First-principles data

We ran PBEsol0 on monoclinic BeMg3SeTe2S (No. 8) (remark: doubtful: it includes the strain energy of another functional's geometry) and found that its mixing energy relative to BeMg3SeTe3 and BeMg3SeS3 in the Cm structure is 89.10 meV atom⁻¹.